First-principles data

hcp Re (space group P63/mmc)
functional: r2SCAN
magnetic moment per atom: 0.00 Bohr magnetons per atom

MnZn13 (space group C2/m)
functional: r2SCAN
density ρ: 7.29 g/cc
E_coh per atom: 1.56 eV per atom
DOS at E_F: 0.232 per eV per atom

Cu2HgSiTeS3 (space group Cm, monoclinic), (001) slab
functional: r2SCAN
remark: perhaps lowered by a distortion
E_surf: 0.58 J/m²

NbW7 (space group P4/mmm, tetragonal), (102) slab
functional: r2SCAN
E_surf: 3.65 J/m²